Computed values

[PBEsol] 1L-NbOCl2 in the NbOI2-type phase, at -2% biaxial strain, relaxed from a polar start (remark: not checked against measurements; it has no polar well): VBM relative to the vacuum level above = -5.919 eV, CB edge position vs. top vacuum level = -5.271 eV
[PBEsol on HSE06 geometries] monoclinic zirconium(IV) oxide (space group #14), Cl-for-O substitution neighboring a La-for-Zr substitution, charge -1, spin 1/2, on the O site with 3 Zr at a mean 2.09 Å, about C1 symmetry, nucleus: Zr with 7 O at 2.05 to 2.28 Å, 5.57 Å from the atom with the most spin: atomic spin population (Voronoi partitioning) = 0.008 electrons